compound; symmetry; case; theory; remark; result
Mg3Hg2ZnTe6; Cm; -; DFT-r2SCAN; -; mean distance from the Mg site to its 4 nearest neighbours 2.791 Å
BaFeS2O8; P-3m1; uniaxial strain ε = +0.75% along [0001]; DFT-r2SCAN; -; "largest spin moment on one atom 3.597 μB; energy relative to the unstrained cell 0.147 meV/atom; uniaxial stress, positive in tension 0.438 GPa"
Ca3Hf2S7; I4/mmm; -; DFT-PBEsol; doubtful: the gap is so narrow that the bands may be crossed or inverted; calculated band gap 0.09 eV
PbSbSe2I; C2/m; under an applied pressure of 6 GPa; DFT-HSE06; -; calculated smallest direct gap 1.461 eV